Simulation summary

a free-standing (011) film of 8 cation layers cut from polar orthorhombic (Pca21) ZrO2, polar axis c, with 3 × (O replaced by NH) on each face per 38 Å² cell by r2SCAN+rVV10 (remark: not checked against measurements; it may have no barrier to the lower form; only metastable) => mean Bader charge of the cations in cation layer 1 from the face the polarization points toward 2.53 e, mean Bader charge of the cations in cation layer 2 from the face the polarization points toward 2.61 e, mean Bader charge of the cations in cation layer 3 from the face the polarization points toward 2.66 e, mean Bader charge of the cations in cation layer 4 from the face the polarization points toward 2.68 e, mean Bader charge of the cations in cation layer 5 from the face the polarization points toward 2.68 e, mean Bader charge of the cations in cation layer 6 from the face the polarization points toward 2.66 e
gas-phase dissociative ionization e⁻ + SnH3(OiPr) → SnH2(OiPr)⁺ + H + 2 e⁻ by ωB97M-V//ωB97X-D3(BJ) (remark: not checked against measurements) => minimum energy thermochemically required for the reaction at 0 K 10.24 eV
a rearranged form of hydroxylated hexagonal La2O3(0001), with OH, after adsorbing 3.3 HF per nm², 1.20 nm² cell by HSE06//r2SCAN+rVV10 (remark: a rebuilt layer, which a real surface needn't reach) => valence band maximum of the slab's upper half relative to vacuum -5.76 eV, lowest empty level of the top half of the slab, measured from vacuum -0.93 eV
[Cr(C2H6O7P2)(H2O)4]+ in water, octahedral, quartet, ligand bound by 2 phosphoryl O, protonated at alcohol O and phosphoryl O ×2; ligand, in any protonation state: 1-hydroxyethane-1,1-diphosphonate by B3LYP-D4/C-PCM with no outer waters => shortest bond length from Cr to the ligand's phosphoryl O 1.915 Å, longest bond length from Cr to the ligand's phosphoryl O 1.926 Å, minimum Cr–O(H2O) bond distance 2.015 Å, longest Cr–OH2 bond length 2.044 Å
Si-doped m-HfO2 (P21/c), 6.25 cat% Si, epitaxially strained to the (001) plane of the polar phase at -1% biaxial strain, in its own lowest-energy orientation, single Hf30Si2O64 SQS by r2SCAN+rVV10 (remark: the monoclinic phase is strongly distorted) => mass density ρ 9.825 g/cm³, effective frequency of the polar phonons 333 1/cm
MgO (magnesium monoxide), H_i, net charge +1 per defect, number density 1 x 10^20/cm^3, scattering by free charge carriers excluded by PBEsol (partly with r2SCAN force constants) + T-matrix and Boltzmann transport (remark: the same calculation in r2SCAN missed its lab check on dopants that give free carriers; the defect's scattering is probably a little low) => reduction in lattice thermal conductivity at 300 K 22 %, added lattice thermal resistivity Δ(1/κ_L) at 300 K 5.1 m K/kW
rutile TiO2 with 1 Ti replaced by Y and 1 by Ta in a supercell of 8 formula units, minimum-energy arrangement among those tried, cell and ions relaxed to zero stress, Cm, a ≤ b along the undistorted rutile axes, single-domain state, fixed cell, 0 K by r2SCAN+rVV10 with PBEsol's Born charges and ε∞ (remark: this method missed its lab check; the cell is polar, so this may be a frozen ferroelectric's response; undoped rutile TiO2 comes out much too soft) => dielectric constant along b between fields of ±1 MV/cm 127, electric-field-induced polarisation at 1 MV/cm along the stiffer of +b and −b 10.74 μC cm⁻², stored energy density ∫E dP from 0 to 1 MV/cm along b, on the stiffer side of the P–E curve 4.84 J/cm³, b-axis polarisation at 1 MV/cm relative to zero field (softer sense) 11.62 μC cm⁻², b-axis energy storage density (ESD) at 1 MV/cm in the softer sense 5.02 J/cm³
NiCp2 adsorbed on fluorinated monoclinic HfO2(-111), with 18.3 F per nm², adsorbed without dissociation, 0.76/nm² by ωB97M-V//r2SCAN+rVV10 (remark: not checked against measurements; the surface is metastable, as it has a lower form; a bond of the surface opens) => E_ad (negative values indicate attraction to the surface) -0.70 eV
F-43m 3C-SiC with Sn impurities filling 3.12% of the C sites (N_Sn = 1.5×10²¹ cm⁻³), periodic neutral impurities, r2SCAN lattice of the undoped host, spin-orbit coupling neglected by HSE06 on r2SCAN geometries (remark: not checked against measurements) => cell volume times rms matrix element of the dopant potential between conduction states separated by 1.44 Å⁻¹ and lying 0.00 eV from the band edge 90 eV Å³
Si (elemental silicon), (N_i–C_Si) defect complex, charge +1, Cs symmetry, local vibrational mode: the highest of 5, mainly a stretch of Si-N by r²SCAN => change in harmonic vibrational frequency on ¹⁵N labelling of the ¹⁴N atom of the defect -20.3 1/cm, change in harmonic wavenumber when one silicon-28 atom 1.69 Å from the defect's nitrogen is replaced by silicon-30 -8.8 1/cm
β-Si3N4(0001) with 6.0 NH2 and 6.0 NH per nm², etch step (*N)2GeF2 + H2O(g) → (*N)GeF2(OH) + *NH (H2O breaking the Ge-N back bond; once the site has reacted with 1 HF; Ge in place of the reacting Si atom; the site also has a dative bond to *NH2), 1.50 nm² cell by rev-vdW-DF2//r2SCAN+rVV10 (remark: not checked against measurements) => adsorption energy E_ads before reaction (negative = exothermic) -0.60 eV, energy change on forming the product from the separated reactants -0.30 eV
4H-carborundum, Ti_Si, 4H polytype, charge -1, spin 1/2, on the quasi-cubic site of Si, about C1 symmetry, nucleus: Si with 4 C at 1.84 to 1.91 Å, 3.02 Å from the atom with the most spin by PBEsol on HSE06 geometries (remark: not fully relaxed; sensitive to the k-mesh; rough, as it's sensitive to the k-mesh; the isotropic part lacks core polarization) => Fermi-contact hyperfine coupling a for silicon-29 -56.0 MHz, anisotropic ²⁹Si hyperfine constant b (A∥ = a + 2b) -0.63 MHz
B-doped wurtzite AlN with B on 8.33% of cation sites, (0001) film, in-plane biaxial strain +3%, a single quasi-random Al44B4N48 configuration by r2SCAN+rVV10 => mass density ρ 3.175 g/cm³, effective polar phonon frequency for E ⊥ c 606 1/cm, effective frequency of polar phonons polarized along c 589 1/cm
ZrCp(NMe2)3 adsorbed on bare TiN(100), adsorbed without dissociation, 0.86/nm² by r2SCAN+rVV10 (remark: this method missed its lab check) => E_ad (negative values indicate attraction to the surface) -2.44 eV
Si–C scission (cluster: Si(CH3)2(OH)-CH3, model for: low-k OSG, etchant: HF, solvent: water), dissociative route in 1 M etchant with 3 extra explicit solvent waters by r2SCAN-D4/SMD//B3LYP-D4 (remark: this method missed its lab check) => largest free energy barrier at 25 °C measured from the reactants or any preceding minimum 143.1 kJ/mol, common logarithm of the transition-state theory (TST) rate per bond per second in 1 molar etchant at 25 °C -12.3
isolated neutral Ru–Ag atom pair, lowest-lying state found, measured from the free-atom dissociation limit by scalar-relativistic MP2 (remark: not checked against measurements) => interatomic potential energy U(r) at r = 1.6 Å 14.09 eV, interatomic potential energy U(r) at r = 1.8 Å 5.212 eV, interatomic potential energy U(r) at r = 2 Å 0.966 eV, interatomic potential energy U(r) at r = 2.2 Å -0.861 eV, interatomic potential energy U(r) at r = 2.4 Å -1.499 eV
bare Si0.5Ge0.5(100), with buckled dimers (p(2×2)) versus amorphous SiO2 with 4.1 OH per nm², initial uptake of SiCl4 with no inhibitor, under 10 Pa of precursor by transition-state theory on HSE06-D3(BJ)//r2SCAN+rVV10 (no better than guessing on published processes) (remark: r2SCAN+rVV10 missed its lab check on sticking probabilities; first steps on ideal surfaces, not a film's selectivity; one patch of a glass that a learned potential made; the limits are for a further step that takes 1 s or no time; the reference surface relaxed to a lower form; the slab has a lower form; this approach missed its lab check on selectivity; uptake on bare SiGe is rough) => lower limit of [log10 R_uptake(bare SiGe) − log10 R_uptake(SiO2)] at 600 °C 3.9, upper limit at 600 °C of the common logarithm of the rate of uptake on the bare SiGe surface normalised to that on SiO2 5.4
Cu(110) + 1.4 O/nm² (adsorbed on the bare surface), cell area 0.72 nm² by RPBE//r2SCAN+rVV10 (remark: r2SCAN+rVV10 missed its lab check on level shifts) => φ 4.50 eV, work function change relative to the unmodified surface 0.20 eV
gas-phase dissociative electron attachment e⁻ + TiF4(SMe2) → TiF3(SMe2) + F⁻ by ωB97M-V//ωB97X-D3(BJ) (remark: not checked against measurements) => minimum energy thermochemically required for the reaction at 0 K 1.94 eV
amorphous indium gallium zinc oxide with an atomic ratio of In:Ga:Zn = 4:2:3, Zn atom (bonded to 4 O at 1.93 to 2.09 Å), quenched sample no. 4, free of defects by r2SCAN with semicore states (remark: such values missed their lab check; a learned potential made the glass) => C_Q(⁶⁷Zn) 22.1 MHz
rutile TiO2 with 1 Ti replaced by Al and 1 by Ta in a supercell of 8 formula units, minimum-energy arrangement among those tried, cell and ions relaxed to zero stress, Cm, a ≤ b along the undistorted rutile axes, single-domain state, fixed cell, 0 K by r2SCAN+rVV10 with PBEsol's Born charges and ε∞ (remark: this method missed its lab check; the cell is polar, so this may be a frozen ferroelectric's response; undoped rutile TiO2 comes out much too soft) => dielectric constant along b between fields of ±1 MV/cm 115, electric-field-induced polarisation at 1 MV/cm along the stiffer of +b and −b 10.12 μC cm⁻², stored energy density ∫E dP from 0 to 1 MV/cm along b, on the stiffer side of the P–E curve 5.05 J/cm³, b-axis polarisation at 1 MV/cm relative to zero field (softer sense) 10.15 μC cm⁻², b-axis energy storage density (ESD) at 1 MV/cm in the softer sense 5.09 J/cm³
an adlayer of CO on Ir(111), 1.03 nm² cell by optB88-vdW//rev-vdW-DF2 => average adsorption energy per adsorbate at a coverage of 1.0 nm⁻² (negative if bound) -2.13 eV, average adsorption energy per adsorbate at a coverage of 3.9 nm⁻² (negative if bound) -2.13 eV, average adsorption energy per adsorbate at a coverage of 5.8 nm⁻² (negative if bound) -2.07 eV, average adsorption energy per adsorbate at a coverage of 7.8 nm⁻² (negative if bound) -2.00 eV, average adsorption energy per adsorbate at a coverage of 9.7 nm⁻² (negative if bound) -1.90 eV, average adsorption energy per adsorbate at a coverage of 11.6 nm⁻² (negative if bound) -1.76 eV
dissociation of adsorbed HN(CH3)2 into adsorbed CH3NHCH2 and H on Ru(10-11) by rev-vdW-DF2 (remark: this method missed its lab check) => activation energy from the adsorbed reactant 0.54 eV, E_TS relative to the gas-phase reactant -0.97 eV
reaction CoCl(CO)3(g) + e⁻ → Co(CO)3⁺(g) + Cl⁻(g) + e⁻ by r2SCAN-D4//ωB97X-D3(BJ) (remark: not checked against measurements; a ground state's spin is unsure) => minimum energy thermochemically required for the reaction at 0 K 7.61 eV
first transition state in the aqueous cleavage of the Si-O bond of SiF3-OSi(OH)3 (a cluster model of SiO2) by F⁻ with NH4⁺, 3 further explicit waters, etchant at 1 mol/L, its parts already together, associative path; at this point: Si-F forms by ωB97M-V/SMD//B3LYP-D4 => Wiberg bond index of the Si–O bond to the leaving group 0.79, IAO net charge q(Si) of the central atom 2.11 e, q_IAO(leaving O) -1.02 e, Wiberg index of the developing Si···F bond 0.11
amorphous In-Ga-Zn oxide (In:Ga:Zn = 10:1:1), O atom (bonded to 3 In at 2.10 to 2.19 Å), defect-free, quenched sample 2 by r²SCAN (remark: such values missed their lab check; a learned potential made the glass) => C_Q (e²qQ/h) of ¹⁷O 4.01 MHz, η (EFG) 0.38
hexagonal 2H-WSe2 (P63/mmc) with W sites 2% occupied by V (3.2×10²⁰ dopants/cm³), periodically doped bulk layered solid, neutral dopants, cell held at the pristine r2SCAN+rVV10 size and shape, no spin-orbit interaction by r2SCAN on r2SCAN+rVV10 geometries (remark: the same calculation in HSE06 missed its lab check) => hole optical effective mass along c from the rigid bands of the pristine host at equal carrier density 0.962 m_0, rigid-band in-plane (⊥ c) optical effective mass of the undoped host at the same hole density 0.810 m_0
one excess Na atom in hydrogenated a-SiCN at 39 at.% H, net charge +1, Fermi energy at midgap, cell average over ground-state sites by DD-PBE0 on r2SCAN geometries (remark: not checked against measurements; the glass is a bond-switching model; the glass settled further in some cells) => dissolution energy with respect to a free Na atom -1.48 eV
CNH2 adsorbed on the Si-terminated Mo3Si(110) surface by r2SCAN+rVV10//rev-vdW-DF2 (remark: the same calculation in rev-vdW-DF2 missed its lab check) => E_f [CH4(g)/NH3(g)/H2(g) reference] 1.73 eV
Mo(110), with half a layer of O in threefold hollows (2×1), surface Mo atom (bonded to O and 10 Mo, and to N of the adsorbate; 1.0 Å below the adsorbate-free surface's top heavy atom; one of 2 alike) beside intact adsorbed ZrCp(NMe2)3, coverage 0.89 per nm² by RPBE ΔSCF on r2SCAN+rVV10 geometries (remark: its lab check passed, but had no case like this; at best metastable, as a reacted form is lower) => Mo 3d5/2 BE (vs. E_F, one-point calibration to experiment) 227.98 eV, Mo 3d5/2 CLS relative to the substrate component 0.09 eV
gaseous TaO(OH), name: hydroxooxotantalum by binary-encounter-Bethe (BEB) theory on Hartree-Fock orbitals with an ωB97M-V threshold (remark: not checked against measurements; Hartree-Fock's electronic state may differ from DFT's; spin-contaminated) => total electron impact ionisation cross-section at 50 eV 7.49 Å², total electron impact ionisation cross-section at 70 eV 7.93 Å², total electron impact ionisation cross-section at 100 eV 7.81 Å², total electron impact ionisation cross-section at 200 eV 6.40 Å², total electron impact ionisation cross-section at 500 eV 3.89 Å², total electron impact ionisation cross-section at 1000 eV 2.40 Å²
gas-phase dissociative ionization e⁻ + MnCp(OH) → Mn(OH) + Cp⁺ + 2 e⁻ by B2GP-PLYP-D3(BJ)//ωB97X-D3(BJ) (remark: not checked against measurements) => minimum energy thermochemically required for the reaction at 0 K 11.48 eV